Calculated properties

CSY2 in P63/mmc by r2SCAN → net spin moment 0.0 μB/atom